compound; symmetry; functional; B_0 [GPa]
Ni3Si; Pm-3m; rev-vdW-DF2; 221